[ωB97M-V//r2SCAN+rVV10] OH-covered amorphous SiO₂ (4.1 nm⁻²), etch step (*O)3SiF + HF(g) → (*O)2SiF2 + *OH (HF breaking the Si-O back bond, with a neighbouring group of the surface as the proton's relay), bonded neighbors of one Si in the initial state: F (1.59 Å), O (1.60 Å), O (1.63 Å), O (1.63 Å), lateral cell area 1.45 nm² (remark: r2SCAN+rVV10 missed its lab check on barriers; one patch of a glass that a learned potential made; one site of one small amorphous model; the reference surface relaxed to a lower form; the surface is metastable, as it has a lower form): activation barrier (from the adsorbed state) = 1.66 eV, transition-state energy (relative to the separated reactants) = 1.05 eV, reverse barrier = 2.51 eV